formula	symmetry	case	functional	remark	result
hydrogenated amorphous silicon carbonitride (SiCN:H) with 39% H (modelled as Si36N22C28H54)	-	reaction Si-N + HBr → Si-Br + H-N of one molecule with one Si-N bond, at one 1.76 Å bond picked for a low transition state, with the attacked Si bonded to 1 H, 1 N and 2 C, and the leaving N to 3 Si at angles of 112° and 128° to the bond, at the transition state	r2SCAN+rVV10	the glass is a bond-switching model; a higher saddle may lie on the way	distance between the attacked Si and the leaving N 2.10 Å; Si(attacked)–Br(molecule) distance 2.71 Å; interatomic distance between the reacting molecule's Br and the migrating H 2.20 Å; distance between the leaving N and the transferred H 1.03 Å
Σ9 (110) twist grain boundary in bcc Nb	-	-	RPBE	the same calculation in r2SCAN missed its lab check	grain boundary formation energy 0.543 J/m²
gaseous Zr(GeH3)Cl3⁻	-	doublet, anion of: trichloro(germyl)zirconium	ωB97X-D3(BJ)	-	r(Zr-Ge) 2.732 Å; min. Zr-Cl distance (centre to ligand) 2.409 Å; center-to-ligand d_max(Zr–Cl) 2.425 Å; smallest Cl–Zr–Cl bond angle 107 degrees; ∠(Cl–Zr–Cl)_max 129 degrees; smallest angle between Zr–Cl and Zr–Ge bonds at the same Zr atom 98 degrees
CCCHCHCC(a) → CHCHCC(a) + C2(a) on the molybdenum (321) surface	-	-	harmonic transition-state theory on RPBE//rev-vdW-DF2	-	log10 of the rate constant of the forward reaction in s⁻¹ at 200 °C 1.8; log10 of the rate constant of the forward reaction in s⁻¹ at 300 °C 3.8; log10 of the rate constant of the forward reaction in s⁻¹ at 400 °C 5.2; log₁₀(k_−1/s⁻¹), reverse step, per site with θ = 1 for each reacting adsorbate, T = 300 °C 0.3
gas-phase reaction e + Si(CF3)2 → Si(CF3)⁺ + CF3⁻ + e (ion-pair formation, rearranged cation)	-	-	B2GP-PLYP-D3(BJ)//ωB97X-D3(BJ)	not checked against measurements	thermodynamic energy threshold E_thr at 0 K 7.75 eV
reaction SiH3SiH2* → SiH3* + SiH2* on Mo/Si-terminated tetragonal MoSi2(110)	-	-	harmonic transition-state theory on optB88-vdW//rev-vdW-DF2	the same calculation in rev-vdW-DF2 missed its lab check on barriers	log₁₀(k_−1/s⁻¹), reverse step, per site with θ = 1 for each reacting adsorbate, T = 300 °C 8.3
NH3-adsorbed hydroxylated m-HfO2 (001) surface, 7.6 bridging OH groups/nm²	-	molecularly adsorbed at 0.95 per nm²	rev-vdW-DF2//r2SCAN+rVV10	not checked against measurements	energy of adsorption, negative when adsorption is favorable -1.05 eV
H atom transfer from adsorbed CH2 to the Si-terminated NbSi2(10-12) surface, leaving CH*	-	-	harmonic transition-state theory on optB88-vdW//rev-vdW-DF2	the same calculation in rev-vdW-DF2 missed its lab check on barriers	log10 of the rate constant of the forward reaction in s⁻¹ at 200 °C 8.0; log10 of the rate constant of the forward reaction in s⁻¹ at 300 °C 8.9; log10 of the rate constant of the forward reaction in s⁻¹ at 400 °C 9.5; log₁₀(k_−1/s⁻¹), reverse step, per site with θ = 1 for each reacting adsorbate, T = 300 °C 6.8
Mo(NMe2)4 adsorbed on amorphous SiO2 with 2.1 OSiMe3 and 2.1 OH per nm²	-	molecularly adsorbed at 0.69 per nm²	rev-vdW-DF2//r2SCAN+rVV10	not checked against measurements; one small patch, and a learned potential made the glass; the surface is metastable, as it has a lower form	energy of adsorption, negative when adsorption is favorable -0.65 eV
O vacancy with added F near the amorphous Al2O3/amorphous In3GaZn2O8 interface	-	depth in a-Al2O3 = 5.2 Å, relative to interface 1	r²SCAN	one site in one model; shallow levels aren't counted	thermodynamically stable charge state for all Fermi levels in the gap of amorphous In3GaZn2O8 1 e
MnP-type NiSi	Pnma	Au migration by the vacancy mechanism, path: the lowest for long-range travel along one line, on Ni's site, paired with a vacancy of Ni	PBEsol	a rival form or path lies close; not checked against measurements	activation volume for migration (positive when the barrier increases with pressure) 3.1 Å3; strain derivative of the migration barrier for biaxial strain in the (001) plane (tensile positive) -14 meV/%; change in migration barrier per unit tensile strain, uniaxial stress along [100] 7 meV/%
electron-induced dipolar dissociation of gaseous SnOF2 into O⁻ and SnF2⁺	-	-	CCSD(T)//ωB97X-D3(BJ)	not checked against measurements	thermodynamic energy threshold E_thr at 0 K 11.78 eV
SiSiSi ring adsorbed on Ir(111)	-	-	rev-vdW-DF2	an adsorbate's atoms are at most weakly bonded to each other	d_min(Si–Ir), adsorbate Si to surface Ir 2.37 Å; maximum Si-Si bond length within the adsorbate 2.90 Å
a single Mo adatom on bare NiAl(110)	-	-	r2SCAN+rVV10	functionals disagree on its spin	adatom–Ni bond length (shortest) at the most stable site 2.53 Å; Δz from the clean surface's topmost atom, at the most stable binding site 1.89 Å; net Bader charge at the lowest-energy adsorption site 0.10 e; size of the adatom's Hirshfeld spin moment at its lowest-energy binding site 3.79 μB
gas-phase SH⁺ formation via e⁻ + SbH2(SH) → SbH2 + SH⁺ + 2e⁻	-	-	B2GP-PLYP-D3(BJ)//ωB97X-D3(BJ)	not checked against measurements	thermodynamic energy threshold E_thr at 0 K 12.76 eV
aqueous cleavage of the Si-O bond of Si(OSiH3)2(SiH3)-OSiH3 (a cluster model of silicon's native oxide) by F⁻	-	3 extra explicit H2O, [etchant] = 1 M, associative pathway	LC-ωPBE-D3(BJ)/SMD//B3LYP-D4	this method missed its lab check	G_rel of the reactant complex (RC) at 25 °C, with the infinitely separated reactants set to zero 45.5 kJ mol⁻¹; G_rel of the intermediate (adduct, 25 °C, separated reactants as reference) 39.4 kJ mol⁻¹; Gibbs energy at 25 °C of the second transition state, where the silicon–oxygen bond breaks, referenced to infinitely separated reactants 79.2 kJ mol⁻¹; Gibbs free energy change from the separated reactants to the product complex at 25 °C 50.5 kJ mol⁻¹
RuH(PF2)(PF3)2(a) → RuH(PF3)2(a) + PF2(a) on the ruthenium (0001) surface	-	-	rev-vdW-DF2	the saddle has no imaginary mode on a rigid slab; an earlier saddle may be higher	d(Ru–P) at the transition state for the bond being cleaved 3.74 Å; Q_ads^TS (Bader, net) -0.31 e; change in forward activation energy on including zero-point energy -0.04 eV
cubic BiAuCa	-	relaxed using the r2SCAN functional	r2SCAN + SOC + Boltzmann transport with a constant mean free path	the same calculation in r2SCAN missed its lab check; without dispersion, so weakly bound layers or chains may lie too far apart	1/(e·abs(mean RH)) at 295 K 0.0828 ×10²² cm⁻³; μH/λ at 295 K (mean free path λ in nm) 8.49 cm²/(V s)
TaF5(CO)⁻(g) → TaF4(CO)(g) + F⁻(g)	-	-	ωB97M-V//ωB97X-D3(BJ)	not checked against measurements	E_diss at 0 K 4.36 eV
HfO2 with the monoclinic P21/c structure, Gd acceptors on 6.25% of the cation sublattice, O-site vacancies (1.56%) providing charge compensation	-	on a (001) polar-phase template at +3% epitaxial strain, in its own energetically favored orientation, one Hf30Gd2O63 quasirandom configuration	PBEsol	not checked against measurements	minimum pseudocubic lattice parameter 5.111 Å; intermediate axis length of the pseudocubic unit cell 5.187 Å; maximum pseudocubic lattice parameter 5.404 Å
one extra H2O molecule (intact or dissociated into two OH groups) in amorphous In-Ga-Zn-O (In:Ga:Zn = 3:1:2)	-	at a site beside a void where it rests at charge 0 as two hydroxyls, with O bonded to Zn at 1.97 Å, Zn at 2.04 Å, In at 2.34 Å, and O bonded to Zn at 1.95 Å, Zn at 2.16 Å, In at 2.28 Å, Fermi level at the conduction band minimum, against water vapour	HSE06	a learned potential made the glass; not checked against measurements, and a related check on crystals missed; without dispersion; one site in one model	ΔEf (charge 0) -0.39 eV
a-InGaZnO4 (cooling rate 3 K/ps)	-	O atom (bonded to 2 In and 2 Ga; 3.10 Å from the defect) at an O vacancy (charge +2; the missing O was bonded to 3 In; nearest metals In at 2.3 Å, In at 2.6 Å, In at 2.7 Å, Ga at 2.8 Å and Ga at 3.1 Å)	LAK on r2SCAN geometries	such values missed their lab check; a learned potential made the glass	¹⁷O quadrupole coupling constant (C_Q) -1.97 MHz
4H-SiC	-	carbon–oxygen defect pair (C_{i}–O_{i}), 4H polytype, charge +2, Cs symmetry, local vibrational mode: the 3rd highest of 6 found about its light atoms	PBEsol at r2SCAN's lattice	further local modes may be missing	harmonic vibrational wavenumber 1043 cm-1
cleavage of the Ga–O bond by H2O2 (O–O bond retained) in water for the Ga(OH)2(H2O)-OGa(OH)2(H2O) cluster model of Ga2O3	-	1 M etchant, 3 more waters treated explicitly, bond from the metal to the incoming group forms first	r2SCAN-D4/SMD//B3LYP-D4	this method missed its lab check; the change with temperature is unreliable; the metal has fewer neighbors than in many solids, so may react far more easily than its film; the metal may hold too few waters; ωB97M-V's barriers on metals are below measured ones; forms with a further bridge, which can be much lower, were left out	per-bond log10 TST rate (rate in s⁻¹) for 1 M etchant at T = 80 °C 7.7